First-principles data

Compound	Space group	Case	Functional	Remark	Result
hexagonal rhenium	P6_3/mmc	vacancy-mediated Rh diffusion, Re-site substitutional–vacancy pair, vacancy also on the Re site	r²SCAN	-	net Bader charge of the Rh atom in the transition state -0.37 e; μ(Rh) at the transition state 0 Bohr magnetons; relaxation volume at the saddle point -3.1 Å3; closest Rh-Re contact in the saddle-point configuration 2.55 Å
trigonal Ni2Al3	P-3m1	point defect Rh_Ni	r²SCAN	-	q_Bader(Rh) -3.76 e; magnetic moment on the Rh atom 0 Bohr magnetons; Ω_rel 5.4 Å3; shortest rhodium-aluminum distance 2.46 Å; shortest rhodium-nickel distance 2.76 Å
bare Rh(111) surface	-	surface Rh atom (bonded to 9 Rh, and to O of the adsorbate; 0.1 Å above the adsorbate-free surface's top heavy atom; one of 3 alike) beside intact adsorbed Ti(OMe)4, adsorbate coverage of 1.01 per nm²	r2SCAN on r2SCAN+rVV10 geometries	-	Bader charge on Rh in the ground state 0.15 e; final-state Bader charge of Rh, including the core-hole charge 0.02 e; range (max − min) of Rh 3d5/2 shifts over like atoms in the initial-state approximation 0.06 eV
hexagonal tantalum mononitride	P-62m	vacancy-mediated Rh diffusion, Ta-site substitutional–vacancy pair, vacancy also on the Ta site	r²SCAN	-	Bader charge on Rh in the most stable configuration -0.07 e; magnetic moment of the rhodium atom in the minimum-energy configuration 0 Bohr magnetons; relaxation volume Ω_rel of the lowest-energy state -3.6 Å3; d_min(Rh-N) in the lowest-energy configuration 2.08 Å; d_min(Rh-Ta) in the lowest-energy configuration 2.46 Å
amorphous GeO2 with one added Rh atom	-	charge +2 e, most stable site in each amorphous cell, cell-averaged	r²SCAN	a learned potential made the glass	QTAIM charge of Rh 1.12 e; net spin magnetization 1 Bohr magnetons
Ti2AlC	P63/mmc	Rh migration by the vacancy mechanism, on Al's site, paired with a vacancy of Al	r²SCAN	-	Bader charge on Rh in the most stable configuration -2.44 e; magnetic moment of the rhodium atom in the minimum-energy configuration 0 Bohr magnetons; relaxation volume Ω_rel of the lowest-energy state -3.7 Å3; d_min(Rh-Al) in the lowest-energy configuration 2.54 Å; d_min(Rh-Ti) in the lowest-energy configuration 2.72 Å
an extra Rh atom in densified amorphous SiO2	-	charge -1, mean over cells' lowest sites	r²SCAN	the glass is a bond-switching model	QTAIM charge of Rh -0.54 e; net spin magnetization 0.0 Bohr magnetons
an extra Rh atom in amorphous sp²-bonded BN	-	charge +2, mean over cells' lowest sites	r²SCAN	the glass is a bond-switching model	QTAIM charge of Rh 0.77 e; net spin magnetization 1 Bohr magnetons
cubic nickel disilicide	Fm-3m	vacancy-mediated Rh diffusion, Ni-site substitutional–vacancy pair, vacancy also on the Ni site	r²SCAN	-	Bader charge on Rh in the most stable configuration -1.50 e; magnetic moment of the rhodium atom in the minimum-energy configuration 0 Bohr magnetons; relaxation volume Ω_rel of the lowest-energy state -0.8 Å3; d_min(Rh-Si) in the lowest-energy configuration 2.41 Å
tetragonal iridium dioxide	P4_2/mnm	interstitial Rh (Rh_i) diffusion	r²SCAN	-	Bader charge on Rh in the most stable configuration 0.89 e; magnetic moment of the rhodium atom in the minimum-energy configuration 0 Bohr magnetons; relaxation volume Ω_rel of the lowest-energy state 13.6 Å3; d_min(Rh-O) in the lowest-energy configuration 2.03 Å; d_min(Rh-Ir) in the lowest-energy configuration 2.49 Å